Simulation summary

Calculations on SrLa3Ru (Pm-3m, cubic) with DFT-r2SCAN yield an imaginary part of the interband dielectric function at 0.5 eV of 77, an imaginary part of the interband dielectric function at 0.75 eV of 41, an imaginary part of the interband dielectric function at 1 eV of 31, an imaginary part of the interband dielectric function at 1.25 eV of 27, an imaginary part of the interband dielectric function at 1.5 eV of 18 and an imaginary part of the interband dielectric function at 2 eV of 15. With DFT-r2SCAN, we obtain for SrPt2In2 (I4/mmm, tetragonal) an imaginary part of the interband dielectric function at 3 eV of 8.5 and an imaginary part of the interband dielectric function at 5 eV of 4.9.